Calculated properties

Formula	Symmetry	System	Method	Remark	Result
Cu₀.₃₇₅Mg₀.₆₂₅O	Fm-3m, #225	configurationally random alloy	DFT-r2SCAN	The cell didn't keep the structure that is given, since it was strained by 6%, so its values are those of a distorted form	mixing enthalpy 2.4 meV/atom; interaction parameter of mixing Ω_mix 0.021 eV per shared site; spin magnetisation per atom 0.00 μB/atom; volume expansion relative to Vegard's rule 2.4 %
Gd0.375Y0.625VO4	I41/amd	random alloy	DFT-r2SCAN	-	mixing enthalpy 0.6 meV/atom; interaction parameter of mixing Ω_mix 0.015 eV per shared site; spin magnetisation per atom 0.00 μB/atom